DFT results

Compound & Symmetry & Case & Method & Remark & Result \\
\hline
BaVAsO6 & P312, no. 149 & neutral Li interstitial, simulation box of 27 atoms & HSE06 & - & calculated largest eigenvalue gap in the neighborhood of the Fermi level 1.880 eV; calculated ε(lowest unoccupied) − ε(highest occupied) 0.000 eV; total magnetic moment per cell 1 μB; max. atomic spin moment ms 0.389 μB \\
mercury magnesium cadmium telluride Hg2MgCd5Te8 & Pm, no. 6 & - & PBEsol & - & formation energy referenced to the R3m phases of HgCd3Te4 and HgMg3Te4 0.825 meV/atom \\
intermetallic Zr4AuIn3 & P4/mmm, no. 123 & (110)-oriented surface, film 8.8 angstroms in thickness & HSE06 & - & calculated E_gap 0.00 eV \\
AgCNS & C2/c, no. 15 & Bi dopant on a S site, on 1 of 8 sublattice sites & PBEsol & - & a-axis lattice constant 8.972 angstrom; b lattice parameter 8.205 angstrom; c 7.872 angstrom; average distance from the dopant atom to the nearest neighboring atom 2.230 angstrom; per-atom volume change ΔV/V0 3.712 % \\
strontium zinc fluoride SrZn2F6 & P-31m, no. 162 & (11-20)-oriented surface, film 10.6 angstroms in thickness & PBEsol & - & specific surface energy 0.53 J/m² \\
scandium rhodium arsenide ScRh6As4 & P-6m2, no. 187 & Sb dopant on an As site (9-fold site), on 1 of 12 sublattice sites & HSE06 & - & density of states within about 0.4 eV of the Fermi energy 0.385 states/eV per atom \\
barium molybdenum oxide Ba3MoO6 & C2/m, no. 12 & (010)-oriented surface, film 9.1 angstroms in thickness & BEEF-vdW & doubtful: it includes the strain energy of another functional's geometry & specific surface energy 0.83 J/m² \\
intermetallic SrCa5Ag6 & P2/m, no. 10 & neutral Ca vacancy defect (site 1 of 3), 24-atom cell, chemical potentials of the pure elements & r2SCAN+rVV10 & - & formation enthalpy 0.69 eV \\